Calculated properties

When V2H [I4_1/amd, tetragonal] ((001) biaxial strain, ε_∥ = -3%, ε_⊥ = 0) is calculated with LAK, the density of states within about 0.4 eV of the Fermi energy is 0.612 states/eV per atom. We ran PBEsol on RbSbO2 [C2/c, monoclinic] and found that its formation energy per atom is -1.6 eV atom⁻¹. When Ba2AlTaO6 [Fm-3m, cubic] (relaxed from R-3) is calculated with PBEsol, the cell volume per atom is 13 Å³ per atom. We ran PW91 on Hf2TiMoSi4 [Pmmm, orthorhombic] (at 16 GPa) and found that its density of states within about 0.2 eV of the Fermi energy is 0.572 states/eV per atom. When HfMoSi [Pnma, orthorhombic] (biaxially strained by +4.5% in the (001) plane) is calculated with SevenNet-l3i5 (machine-learned potential), the cell volume per atom is 17 Å³ per atom. When BAlSb2 [P-4m2, tetragonal] is calculated with PBEsol, the lowest q = 0 optical phonon frequency ν_opt (minus sign if imaginary) is 64.41 cm⁻¹. We ran PBE+D3(BJ) on ordered Sb2Se0.5Te2.5 [P1, triclinic] ((010) biaxial strain, ε_∥ = +1%, ε_⊥ = 0) (remark: doubtful: it relaxed to a cell whose proportions differ from the given one's by over 8%) and found that its total energy per atom referenced to zero strain is 1.664 meV per atom and its ⟨σ_∥⟩ (tension positive) is 0.848 GPa. We ran rSCAN on SrCaNb2O6 [Fm-3m, cubic] (constrained to the SrCaTi2O6 lattice) and found that its density of states within about 0.2 eV of the Fermi energy is 0.203 states/eV per atom. We ran r2SCAN on NaMnVF6 [P42nm] and found that its cell volume per atom is 13 Å³ per atom. We ran PW91 on Ba2RuTaO6 [P4/mmm, tetragonal] and found that its density of states within about 0.2 eV of the Fermi energy is 0.280 states/eV per atom, its degree of spin polarisation around E_F is -34.94 % and its largest single-site spin moment (m_max) is 0.720 μB. We ran PBEsol+D3(BJ) on ordered Ba0.5Sr0.5O [R-3m, rhombohedral] (biaxially strained by -4.5% in the (0001) plane) and found that its cell volume per atom is 17 Å³ per atom. When delta-AuSn [P63/mmc] (+1.5% shear strain between [0001] and [11-20]) is calculated with optB86b-vdW, the calculated band gap is 0.0 eV. Experiment gives unstrained AuSn (B8_1, P63/mmc) a band gap of 0 eV (a metal, no gap). We ran MACE-MPA-0 (machine-learned potential) on PbAs2Ta2O9 [I4/mmm, tetragonal] and found that its lowest q = 0 optical phonon frequency ν_opt (minus sign if imaginary) is -291.1 cm⁻¹. When LiAg3O2 [Ibam, orthorhombic] ((001) biaxial strain, ε_∥ = +2%, ε_⊥ = 0) is calculated with PBE, the ⟨d_NN⟩ is 2.126 Å, the shortest O–X distance (X in the first shell) is 2.093 Å and the longest center-to-vertex distance in the O coordination polyhedron is 2.169 Å. We ran rev-vdW-DF2 on Ge2SbAlSe5 [P3m1, trigonal] and found that its electron effective mass is 0.24 m0. When LaYAl2O6 [R32, rhombohedral] ((0001) biaxial strain, ε_∥ = -1.5%, ε_⊥ = 0) is calculated with LDA (remark: doubtful), the reciprocal of the direction-averaged inverse hole effective mass is 1.652 m0.